DFT results

crystal, space group, case, theory, remark, enthalpy of formation [eV per atom]
ordered InP₀.₂As₀.₈, #119, -, LAK, -, -0.5
Ni₄SmNaSi₂, #187, -, DFT (PBEsol), -, -0.4
ordered HfSSe₀.₅Te₀.₅, #6, -, vdW-DF, doubtful: it includes the strain energy of another functional's geometry, -1.3
Ge₂SnTiO₆, #123, -, DFT (PBE), -, -1.5
BiCuPCl, #156, -, revPBE+D3, doubtful: it includes the strain energy of another functional's geometry, -0.2
ordered WSi₀.₅Ge₀.₅, #12, -, optB88-vdW, -, 0.5
ReMo₂ZrS₈, #156, -, optB88-vdW, doubtful: it includes the strain energy of another functional's geometry, -1.0
AuGaC2O6, R-3, -, DFT-LDA, -, -1.4
ordered In₀.₅Ga₀.₅AlSe₃, #146, -, MACE-MPA-0 (machine-learned potential), -, -0.6
VOs2Al, Fm-3m, -, DFT (PBE), -, -0.4
AlBNP, #156, -, DFT (PBEsol), -, -0.8
MnPd, #164, -, PET-OMat-S (machine-learned potential), -, 0.0
Al₂InP₂As, #44, -, DFT (PBE), doubtful: it includes the strain energy of another functional's geometry, -0.5
CuGeSeTe, #123, -, r2SCAN meta-GGA, -, 0.0
NbZr₂CN₂, #8, Cm order with 56% unlike pairs, MACE-MPA-0 (machine-learned potential), -, -0.9
CsLaSn2S6, P4/mmm, -, DFT (PBE), doubtful: it includes the strain energy of another functional's geometry, -0.9
Sn₈Cu₅Au₃, #6, -, PET-OMat-S (machine-learned potential), -, -0.1
Mo2AlC MAX phase, P63/mmc, -, r2SCAN meta-GGA, doubtful: it includes the strain energy of another functional's geometry, -0.2
Pd₃IrTi₄, #123, -, SCAN, doubtful: it includes the strain energy of another functional's geometry, -0.7
CdAs, #225, -, optB86b-vdW, doubtful: it includes the strain energy of another functional's geometry, 0.1
Nb₃Ta₂CN₄, #156, -, r2SCAN meta-GGA, doubtful: it includes the strain energy of another functional's geometry, -1.2
Ni₆BSi₂, #189, -, r2SCAN meta-GGA, -, -0.5
shandite Pb₂Ni₃S₂, -, -, PET-OMat-S (machine-learned potential), -, -0.3
K₂P₄S₇, #15, -, r2SCAN meta-GGA, -, -0.5